With HSE06-D3(BJ)//r2SCAN+rVV10, we obtain for the reaction O-H* + Hf(NMe2)4 → O-Hf(NMe2)3* + HNMe2 (Hf(NMe2)4 = tetrakis(dimethylamido)hafnium) at a full inhibitor layer of aniline (bound by aniline + OH* → C6H6N* + H2O; 3.6 per nm²), less one molecule per cell, on wurtzite-structure (B4) CoO(0001) with 5.7 bridging OH per nm², standing in for the native oxide of cobalt (supercell area of 1.40 nm²) (remark: not checked against measurements; other bonds change too; the reference layer relaxed to a lower form) an E(adsorbed products) − E(separated reactants) of -0.83 eV and a reaction energy from the separated reactants to the separated products of -1.10 eV.
With r2SCAN+rVV10, we obtain for a surface Ir atom (bonded to O and 9 Ir, and to C of the adsorbate; 1.0 Å below the adsorbate-free surface's top heavy atom) beside the adsorbed product of the step Pt(MeCp)Me3 → C9H15Pt* + H* (Pt(MeCp)Me3 dissociates at a C-H bond of the ring's methyl) on Ir(111) surface with a 1/4 ML (2×2) oxygen overlayer in fcc hollow sites (adsorption density 0.98 nm⁻²) (remark: the product may have lower forms) an internuclear distance of the iridium-oxygen bond of 2.06 Å, an Ir-Ir bond length (min) of 2.59 Å, a d_max(Ir–Ir) of 2.97 Å and an Ir–C bond length to the adsorbate of 2.14 Å.
With harmonic transition-state theory on r2SCAN+rVV10//rev-vdW-DF2, we obtain for the elementary step CH3NH* → CH2NH* + H* at the Si/Ti-terminated (0001) surface of Ti5Si3 (remark: the same calculation in rev-vdW-DF2 missed its lab check on barriers; run without spin, with rev-vdW-DF2's change with spin added; the program warned about an electronic state) a log10 of the forward rate constant in s⁻¹ at 200 °C of 4.7, a log10 of the forward rate constant in s⁻¹ at 300 °C of 6.1, a log10 of the forward rate constant in s⁻¹ at 400 °C of 7.0 and a common logarithm of the rate constant of the back reaction in s⁻¹ per site, at 300 °C and unit coverages of -3.1.
With RPBE//rev-vdW-DF2, we obtain for the elementary step N(CH3)2* → CH3NCH2* + H* at the Hf/N-terminated (100) surface of HfN (remark: the program warned about an electronic state; the barrier may be too low, as DFT didn't follow the whole path) an E_TS − E_IS, with the adsorbed reactant as initial state of 0.99 eV.
With HSE06-D3(BJ)//r2SCAN+rVV10 with a ωB97M-V cluster correction, we obtain for the etch step (*O)3Si(CH3) + HCl(g) → (*O)3SiCl + CH4(g) (HCl replacing CH3) on amorphous SiO2 with a surface Si-CH3 density of 4.1 nm⁻² (reaction site: Si, initial bonds to O: 1.62, 1.64 and 1.67 Å, to C: 1.85 Å, bond broken: 1.85 Å, cell area: 1.45 nm²) (remark: not checked against measurements; may include the release of crowding strain; one patch of a glass that a learned potential made; one site of one small amorphous model) a reaction energy from separated reactants to separated products of -1.02 eV, an adsorbed product complex energy with respect to the isolated reactants of -1.26 eV and a desorption energy E_des of the volatile product of 0.24 eV.
With r2SCAN, we obtain for a sodium interstitial defect adjacent to a substitutional boron dopant in c-elemental silicon (q = 0, C3v) a minimum B-Si bond distance at the defect in the 64-site cell with one k-point of 2.071 Å, a Na–B bond length at the defect (64-site supercell, single k-point) of 2.356 Å and a total spin moment m_spin of 0 Bohr magnetons.
Calculations on a boron interstitial defect in cobalt metal (Co) (Fm-3m) (FM, p_B2H6 = p_H2 = 1 bar, compound phases excluded) with r2SCAN on rescaled RPBE geometries (remark: the same calculation in RPBE missed its lab check on heats of solution; this functional tends to overestimate metals' moments) yield a log₁₀ c_eq (dissolved B atoms per host atom, T = 100 °C) of -11.9 and a log₁₀ c_eq (dissolved B atoms per host atom, T = 400 °C) of -4.3.
Calculations on CaCdSn (P-62m) (r2SCAN-optimized geometry) with LAK (remark: its Fermi surface is small, so slight doping could change this greatly) yield a G/A (ballistic) across (0001) of 0.0257 ×10¹⁵ S/m², a G/A (ballistic) across (10-10) of 0.0347 ×10¹⁵ S/m², a G/A (ballistic) across (11-20) of 0.0353 ×10¹⁵ S/m² and a G/A (ballistic) across (10-11) of 0.0311 ×10¹⁵ S/m².
With r2SCAN+rVV10, we obtain for layered hexagonal Ga0.75Sc0.25N alloyed with Y (16.7% of the cation sublattice), flat layers imposed (zero external stress, random alloy modelled by one Ga28Sc12Y8N48 SQS) a Q_Bader(Ga), mean of 1.63 e, a Q_Bader(Y), mean of 1.98 e, a Q_Bader(Sc), mean of 1.90 e and a Q_Bader(N), mean of -1.76 e.
Calculations on the reaction [C5H7O2]* + MoO2Cl2 → Cl* + [C5H7O2]MoO2Cl* at a full inhibitor layer of acetylacetone (enol) (bound by Hacac + OH* → C5H7O2* + H2O; 3.0 per nm²) on hydroxylated monoclinic ZrO2(-111) with 4.5 bridging OH nm⁻² (supercell area of 1.33 nm²) with r2SCAN+rVV10 (remark: an unconfirmed saddle) yield a d_TS(Mo–O), reacting atoms of 2.06 Å, a d_TS(Cl–Zr), reacting atoms of 2.51 Å, a d_TS(Mo–Cl), reacting atoms of 2.81 Å and a d_TS(O–Zr), reacting atoms of 3.94 Å.
Calculations on amorphous SiO2 with one OH group to six Si, containing one interstitial La atom (q = +1, E_F = E_g/2 above the VBM, average of the lowest-energy sites of all cells) with DD-PBE0 on r2SCAN geometries (remark: not checked against measurements; the glass is a bond-switching model) yield a solution energy (atomic La reference) of -8.30 eV.
Calculations on hydroxylated anatase TiO2(001), with 4.7 terminal OH per nm², after adsorbing 1.6 HF per nm² (1.28 nm² cell) with r2SCAN+rVV10 (remark: a rebuilt layer, which a real surface needn't reach; from a provisional projection) yield an average H–O ICOHP of added H bonded to 1 O of -9.33 eV and a mean ICOBI per H–O bond, added H with 1 O neighbors of 0.78.
With LAK, we obtain for BaNi2P2 (I4/mmm) (r2SCAN-optimized geometry) an average Fermi velocity of 5.26 ×10⁵ m/s.
Calculations on the reaction Mg(C5H5)2(g) → MgC5H5* + C5H5* (dissociative adsorption; MgC5H5 goes to the P atom and C5H5 to the In atom) at two bonded surface atoms (bare In and bare P) on clean (110) face of InP (surface supercell of 1.47 nm²) with rev-vdW-DF2//r2SCAN+rVV10 (remark: not checked against measurements) yield an energy of adsorption before reaction, with negative values for bound states of -1.02 eV and a reaction energy relative to the separated reactants of -0.76 eV.
Calculations on an O atom (neighbours Ga at 1.86 Å (which has 5 O), In at 2.14 Å (5 O), In at 2.17 Å (4 O); 3.58 Å from the defect) at an O vacancy holding one H (charge 0; as H on metal; the missing O was bonded to 1 In, 1 Ga and 1 Zn; nearest metals Ga at 1.8 Å, In at 2.0 Å, Zn at 2.5 Å, Zn at 2.8 Å and Ga at 3.6 Å) in amorphous InGaZnO4 with LAK on r2SCAN geometries (remark: a learned potential made the glass; it may ionize in a larger cell; this form is never the stable one in HSE06) yield a s-projected atomic spin population (PAW sphere) of 0.007 electrons and a p-projected spin density integrated over the atomic PAW sphere of 0.060 electrons.
Calculations on zinc blende Al0.67Sc0.33N doped with 4.17% Y on the cation sites (zero external stress, random alloy modelled by one Al30Sc16Y2N48 SQS) with HSE06 on r2SCAN+rVV10 geometries (remark: not checked against measurements) yield an E − E_wz of 126.7 meV per formula unit.
Calculations on the reaction Ru(tmm)(CO)3 → Ru(tmm)(CO)2* + CO (Ru(tmm)(CO)3 = tricarbonyl(trimethylenemethane)ruthenium) at a full inhibitor layer of aniline (bound by aniline + OH* → C6H6N* + H2O; 3.8 per nm²) on disordered RuO2 layer on Ru(0001), with 3.8 OH per nm² (a model of ruthenium's native oxide) (1.57 nm² cell, gas at 10 Pa) with transition-state theory on rev-vdW-DF2//r2SCAN+rVV10 (remark: not checked against measurements; from a constrained structure, not a true saddle; its electronic state is in doubt; one patch of a glass that a learned potential made; the final products' energy is unknown; with estimated vibrations) yield a log10 of the net turnover frequency in s⁻¹ at 150 °C, neglecting competing reactions of -47.6, a log10 of the net turnover frequency in s⁻¹ at 250 °C, neglecting competing reactions of -38.7 and a log10 of the net turnover frequency in s⁻¹ at 350 °C, neglecting competing reactions of -32.7.
With rev-vdW-DF2, we obtain for Al(CH3)3 adsorbed on Rh(111) already carrying 7.0 CH3 adsorbates per square nanometre (A = 1.01 nm²) a net Bader charge of the adsorbate of -0.01 e, a ΔΦ_ads of 0.60 eV and a highest harmonic wavenumber of the adsorbate of 3002 cm-1.
Calculations on the Σ83 (735)[11-2] symmetric tilt grain boundary in diamond-cubic Ge with HSE06 (remark: not checked against measurements; may depend on the cell's size) yield a grain boundary energy per unit area of 0.792 J/m2.
Calculations on the reaction CH3CH2OH* → CH3CH2O* + H* on Mo(110) precovered with 10.7 F per nm² (1.12 nm² cell) with harmonic transition-state theory on rev-vdW-DF2 (remark: this method missed its lab check on clean surfaces' barriers; the layer has a lower arrangement that the search missed; the barrier may be too high, as the path starts above the reactants' lowest state; any barrier to entering the layer is left out) yield a log10 γ (reaction probability per gas-phase collision with the surface, no blocking by the layer, 300 °C) of -0.1.
Calculations on gaseous SiH3(CH2tBu) with PBE0-D3(BJ) yield a dipole moment of the molecule, μ of 0.96 D, an energy of the highest-lying occupied molecular orbital of -8.37 eV, a calculated H-L gap of 8.13 eV, a zero-point energy (ZPE) of 457.4 kJ/mol, a standard molar entropy at 298 K of 376 J/(mol K) and a harmonic frequency of the strongest IR band of 2210 cm-1.
Calculations on a Ga atom (neighbours O at 1.82, 1.85 and 1.89 Å; H at 1.56 Å; nearest metal Ga at 2.97 Å; 1.56 Å from the defect) at interstitial H (charge -1; as H on metal; nearest metals Ga at 1.6 Å, Zn at 2.1 Å, Ga at 2.6 Å, Zn at 2.7 Å and Ga at 3.1 Å) in amorphous In-Ga-Zn-O (In:Ga:Zn = 1:1:2) with LAK on r2SCAN geometries (remark: such values missed their lab check; a learned potential made the glass; usually not the lowest form at this charge) yield a ⁷¹Ga NMR quadrupolar coupling parameter C_Q of -16.0 MHz and a η_Q of 0.38.
Calculations on an F atom (bonded to Si, and to Al of the surface; one of 2 alike) of intact adsorbed SiF4 on clean RuAl(110) (adsorption density 1.00 nm⁻²) with PBEsol ΔSCF on r2SCAN+rVV10 geometries (remark: its lab check passed, but had no case like this; partly dissociated, with a bond stretched by over 18%; at best metastable, as a reacted form is lower) yield a BE(F 1s) relative to the Fermi edge with single-line experimental calibration of 684.84 eV.
With rev-vdW-DF2, we obtain for the sublimation Zn2(C8H18NO)2(Et)2(s) → Zn2(C8H18NO)2(Et)2(g) (C8H18NO has SMILES CC(CC(C)(C)[O-])N(C)C) (molecular solid crystallizing in P-1, primitive cell containing 1 formula unit) (remark: this method missed its lab check on differences between like compounds; this functional's sublimation energies depend on the pseudopotentials) a static sublimation energy without vibrational contributions of 142.4 kJ/mol, a heat of sublimation at 298 K of 138.9 kJ/mol, a negative of the intermolecular lattice energy of 144.5 kJ/mol and a molecular relaxation energy (gas-phase minimum minus isolated molecule at its crystal geometry) of -2.1 kJ/mol.
With PBEsol + Landauer transport, we obtain for Ru substituting for Ni at the Σ5 (310)[001] symmetric tilt grain boundary in CsCl-type NiAl (1.29 solute atoms per nm²) (remark: the same calculation in r2SCAN missed its lab check on pure metals' clean boundaries; may not be converged) a ΔRA relative to the clean boundary of 0.023 fΩ m², a resistance–area product (RA) of 0.579 fΩ m², a mean electron reflection probability of 36.8 % and a specific Landauer conductance (per unit area) of 0.6360 ×10¹⁵ S/m².
Calculations on the aqueous Ga–Sb oxidation reaction between Br2 and the GaCl2(H2O)–SbH2 molecular cluster model of GaSb (3 additional explicit water molecules, 1 M etchant, stepwise oxidation) with ωB97M-V/SMD//B3LYP-D4 (remark: this method missed its lab check; no saddle was found, so a constrained structure stands in for it; in ωB97M-V/SMD it lies below a neighboring minimum, so is no barrier from that side; includes the metal's uptake of water; the metal may hold too few waters) yield a Gibbs energy of the first transition state relative to the separated reactants (Sb-Br forms and Br-Br breaks, 25 °C) of 7.8 kJ/mol.
Calculations on Al(C2H5)Cl2 on Al/Co-terminated CoAl(110) with rev-vdW-DF2 (remark: this method missed its lab check on binding energies; some starts fell apart, so it may be short-lived) yield a free energy of adsorption with harmonic vibrational contributions at 200 °C and 10 Pa of -0.53 eV, a free energy of adsorption with harmonic vibrational contributions at 300 °C and 10 Pa of -0.27 eV and a free energy of adsorption with harmonic vibrational contributions at 400 °C and 10 Pa of -0.01 eV.
With r2SCAN+rVV10//rev-vdW-DF2, we obtain for surface-bound CH2CNCH2 on silicon-terminated NiSi2(111) (remark: the same calculation in rev-vdW-DF2 missed its lab check) a ΔE_f (vs. CH4(g), NH3(g), H2(g)) of 4.36 eV.
Calculations on an O atom (neighbours Zn at 1.90 Å (which has 5 O), Zn at 1.92 Å (4 O), In at 2.06 Å (5 O)) in amorphous In-Ga-Zn-O (In:Ga:Zn = 2:1:2) (defect-free, melt-quenched sample 4, broadened by 1 eV, energy scale aligned to the experimental peak of ZnO) with LAK with a full core hole on r2SCAN geometries (remark: such values missed their lab check; a learned potential made the glass) yield an oxygen K-edge XAS onset (0.25 Mb cross-section threshold) of 531.43 eV, a centroid energy of the O K-edge absorption spectrum between 528 and 548 eV of 538.24 eV, a X-ray absorption peak energy E_p (O K edge, 1st of 3 peaks) of 534.1 eV, a position of the 2nd of 3 oxygen K-edge absorption peaks of 537.1 eV and an O K-edge absorption peak energy (3rd of 3 peaks) of 542.3 eV.
Calculations on an unsupported Ø 0.82 nm nanowire with [100] axial orientation, made of rhodium aluminide (RhAl) (Pm-3m) (12-atom Al6Rh6 repeat unit, axial transport at 300 K) with RPBE on rescaled r2SCAN geometries (remark: not checked against measurements) yield a ballistic conductance G_b with E_F shifted by -0.2 eV of 5.95 G₀, a ballistic conductance G_b with E_F shifted by -0.1 eV of 5.96 G₀, a ballistic conductance G_b with E_F shifted by +0.1 eV of 5.95 G₀ and a ballistic conductance G_b with E_F shifted by +0.2 eV of 5.16 G₀.
Calculations on a single S atom adsorbed on a free-standing 2H-WS2 monolayer at +4% biaxial strain with HSE06 (remark: not checked against measurements) yield an E_form of the neutral defect relative to bulk α-S of 1.24 eV, an E_form of the neutral defect, W-rich of 2.53 eV and an E_form of the neutral defect, S-rich of 1.24 eV.
Calculations on the aqueous [Cu(CH2N5)2(H2O)3] complex (square pyramidal, doublet, ligand bound by 2 ring N; ligand, in any protonation state: 5-aminotetrazolate) with B3LYP-D4/C-PCM with no outer waters yield a highest harmonic frequency of 3837 cm-1.